First-principles data

We ran r2SCAN+D3(BJ)-ATM on tetragonal WIr5Al4(110) (No. 123) (8.2 Å thick film) and found that its surface formation energy is 2.74 J/m^2.
When Mg3Y3PtSi2 (P-62m) is calculated with PET-OMat-S (machine-learned potential), the volume is 21.4 Å^3/atom.
We ran PBEsol on a substitutional tungsten impurity at the niobium site (W_Nb) in tetragonal NbMo7 (No. 123) (1-in-4 replacement) and found that its substitutional energy is 0.39 eV.
When neutral hydrogen in an interstitial position (H_i) in hexagonal LaPdGa (No. 187) (36-site supercell) is calculated with r²SCAN, the mean density of states in a window of roughly ±0.4 eV centred on EF is 0.692 states/eV per atom.